Calculated properties

hexagonal Nb6FeAs2 in P-62m | DFT-HSE06 (remark: doubtful: it includes the strain energy of another functional's geometry) | enthalpy of formation: -0.34 eV/atom
TaV3Te8 in R-3m | TM (remark: doubtful: it includes the strain energy of another functional's geometry) | enthalpy of formation: -0.37 eV/atom
tetragonal BaPd3Ga4 in P4/mmm | DFT-r2SCAN | enthalpy of formation: -0.58 eV/atom
Nb3TeSe in Fmm2 | rev-vdW-DF2 | enthalpy of formation: -0.48 eV/atom
orthorhombic Pt4Zn3Au in Fmm2 | DFT-r2SCAN | enthalpy of formation: -0.35 eV/atom
CuGa3P2Se2 in P-4m2 | WC (remark: doubtful: it includes the strain energy of another functional's geometry) | enthalpy of formation: -0.42 eV/atom
triclinic Sc4TeS3Se in P-1 | DFT-PBEsol | enthalpy of formation: -1.80 eV/atom
tetragonal SrAu2Zn2 in P4/nmm | TM (remark: doubtful: it includes the strain energy of another functional's geometry) | enthalpy of formation: -0.38 eV/atom
tetragonal La2RhCo3As4 in P-4m2 | DFT-HSE06 (remark: doubtful: it includes the strain energy of another functional's geometry) | enthalpy of formation: -0.87 eV/atom
tetragonal Ca2BiAs in P4/mmm | DFT-r2SCAN | enthalpy of formation: -0.98 eV/atom
orthorhombic NbAu2 in Cmcm | DFT-PBEsol | enthalpy of formation: -0.14 eV/atom
monoclinic In2SnGeTe4 in P2/m | mBEEF (remark: doubtful: it includes the strain energy of another functional's geometry) | enthalpy of formation: -0.19 eV/atom
orthorhombic Hf5ZrAl2C2 in Amm2 | DFT-HSE06 (remark: doubtful: it includes the strain energy of another functional's geometry) | enthalpy of formation: -0.70 eV/atom
MgCdSe2 in I-42d | PBEsol+D3(BJ) (remark: doubtful: it includes the strain energy of another functional's geometry) | enthalpy of formation: -0.81 eV/atom
monoclinic Cu2InAlS2Se2 in C2 | DFT-r2SCAN | enthalpy of formation: -0.73 eV/atom
Y4Ni4Ga in C2/m | optB88-vdW (remark: doubtful: it includes the strain energy of another functional's geometry) | enthalpy of formation: -0.56 eV/atom